strontium zinc tungstate (Sr₂ZnWO₆) [#14] | r²SCAN | shear modulus 61 GPa | Young's modulus 161 GPa
HgTi5S8 [C2/m] | r2SCAN+rVV10 | shear modulus 40 GPa | Young's modulus 100 GPa
Pd2InTe [P-6m2] | r²SCAN | shear modulus 29 GPa | Young's modulus 80 GPa
rock-salt hafnium mononitride | r²SCAN | shear modulus 166 GPa | Young's modulus 416 GPa [experiment: shear modulus 202 GPa (cubic), Young's modulus 530 GPa (fcc)]
LiCrTiO4 [P4322] | r2SCAN+U | shear modulus 77 GPa | Young's modulus 195 GPa
Bi17W3O33 [P1] | r2SCAN+U | shear modulus 26 GPa | Young's modulus 65 GPa
LaCuSbO [P4/nmm] | r²SCAN | shear modulus 26 GPa | Young's modulus 69 GPa
MnCuAl₂ [#139] | r²SCAN | shear modulus 47 GPa | Young's modulus 123 GPa